Calculated properties

H interstitial close to the Si(001)/SiO2 interface, interface 1, 0.5 Å into the Si, coordinated by 2 Si in charge state +1 and 1 Si in charge state -1, Fermi level at the valence-band maximum of Si, relative to the H2 molecule by r2SCAN meta-GGA (remark: one site in one model; not checked against measurements) => formation energy of the defect with charge q = 0 1.27 eV
CH2CH2I on CH2CHCHCH2/Mo(110) at a precoverage of 1.8 CH2CHCHCH2/nm², supercell area of 1.12 nm² by r²SCAN+rVV10//rev-vdW-DF2 (remark: the same calculation in rev-vdW-DF2 missed its lab check on clean surfaces; an adsorbed state may be short-lived; the layer has a lower arrangement that the search missed) => formation energy (gas-phase references: CH4, HI, H2) 0.29 eV
Cl_i in amorphous InGaZnO4 with a low mass density of 4.75 g/cm³, at a site where it rests at charge -1 as a chloride ion, with Cl bonded to Zn at 2.25 Å, Fermi level at the conduction band minimum, against ½Cl2 by HSE06 (relaxed in HSE06) (remark: a learned potential made the glass; not checked against measurements; one site in one model) => formation energy at charge -1 -1.88 eV
Al(CH3)2 adsorbed on Al/Sc-terminated Al3Sc(111) precovered with 2.5 (MeCp) per nm², supercell area of 2.03 nm² by RPBE//rev-vdW-DF2 (remark: the same calculation in rev-vdW-DF2 missed its lab check on clean surfaces; the surface itself rearranges; may include a further rebuilding of the surface) => formation energy w.r.t. Al(s) + CH4(g) + H2(g) 1.92 eV
SiH3 adsorbed on Si-terminated Mo3Si(110) precovered with 17.7 Si per nm², 1.35 nm² cell by optB88-vdW//rev-vdW-DF2 (remark: the same calculation in rev-vdW-DF2 missed its lab check on clean surfaces; the search may have missed a lower arrangement of the layer) => ΔE_form (ref. SiH4(g) and H2(g)) -0.53 eV, change in adsorption energy relative to the clean surface (positive = weaker binding) 0.45 eV
oxygen interstitial close to the amorphous Al2O3/amorphous InGaZn4O7 interface, 5.4 Å from interface 2 in a-Al2O3, bonded to 1 O for q = +2 and to 4 Al for q = -2, EF at the VBM of a-InGaZn4O7, relative to O2 molecules by HSE06 hybrid DFT (remark: one site in one model; its depth differs with its charge; not checked against measurements) => formation energy of the defect with charge q = +1 -0.01 eV
O_i near the interfaces of HfO2 with a SiO2 interlayer on Si(110), 4.1 Å into the amorphous HfO2 from interface 3, the second interface of SiO2 with HfO2, bonded to 2 Hf + 1 O at charge 0, bonded to 3 Hf at charge -2, Fermi level at the VBM of Si, against O2 molecules by HISS (remark: one site in one model; not checked against measurements) => formation energy of the defect with charge q = 0 0.52 eV
CH3NCH adsorbed on the Pt (111) facet by optB88-vdW//rev-vdW-DF2 (remark: the same calculation in rev-vdW-DF2 missed its lab check) => formation energy (gas-phase references: CH4, NH3, H2) 1.63 eV
atomic H adsorbed on Al/Rh-terminated RhAl(110) precovered with 3.0 CH2CHCH2 per nm², 1.01 nm² cell by optB88-vdW//rev-vdW-DF2 (remark: the same calculation in rev-vdW-DF2 missed its lab check on clean surfaces) => E_f [reference species: H2(g)] -0.44 eV, change in adsorption energy relative to the clean surface (positive = weaker binding) -0.01 eV
C2H5 adsorbed on Ru(0001) precovered with 1.3 hfac per nm², 1.59 nm² cell, hfac: hexafluoroacetylacetonate by RPBE//rev-vdW-DF2 (remark: the same calculation in rev-vdW-DF2 missed its lab check on clean surfaces) => ΔE_form (ref. CH4(g) and H2(g)) 1.72 eV
Co/Si-terminated CoSi2(110) with adsorbed SiClCH2CHCH2 by RPBE//rev-vdW-DF2 (remark: the same calculation in rev-vdW-DF2 missed its lab check; the surface itself rearranges) => E_form using CH4, SiH4, HCl and H2 gases as references 1.91 eV
Al(CH3)I at Al-terminated ZrAl3(110) (D0₂₃ phase) by RPBE//rev-vdW-DF2 (remark: the same calculation in rev-vdW-DF2 missed its lab check; some starts fell apart, so it may be short-lived) => formation energy taking Al(s), CH4(g), HI(g) and H2(g) as the reference states -1.03 eV
vacant Si site near the boundary between Si2N2O and a Si(001) substrate, Si region, 5.2 Å from interface no. 1, 4 Si in the site's first coordination shell, εF at the Si valence band top, atoms exchanged with elemental Si by r2SCAN meta-GGA (remark: one site in one model; not checked against measurements) => formation energy of the defect with charge q = +2 3.82 eV, formation energy of the defect with charge q = 0 3.13 eV
H adatom on H-precovered (16.7 per nm²), Al-terminated RuAl(100), supercell area of 1.07 nm² by RPBE//rev-vdW-DF2 (remark: the same calculation in rev-vdW-DF2 missed its lab check on clean surfaces; the layer rearranges into a higher form than its reference, and a lower one may exist) => E_f [reference species: H2(g)] -0.15 eV, change in adsorption energy relative to the clean surface (positive = weaker binding) 0.02 eV
SiCl adsorbed on the Si-terminated NiSi2(111) surface precovered with 15.6 Si atoms/nm², supercell area of 1.15 nm² by optB88-vdW//rev-vdW-DF2 (remark: the same calculation in rev-vdW-DF2 missed its lab check on clean surfaces; the surface itself rearranges) => formation energy (gas-phase references: SiH4, HCl, H2) -0.76 eV, change in adsorption energy relative to the clean surface (positive = weaker binding) 0.09 eV
Ni(CH2CHCH2)Cp adsorbed on Ni/Si-terminated NiSi(010) (axes b < a < c) by r²SCAN+rVV10//rev-vdW-DF2 (remark: the same calculation in rev-vdW-DF2 missed its lab check) => formation energy with respect to gas-phase allyl(cyclopentadienyl)nickel -3.09 eV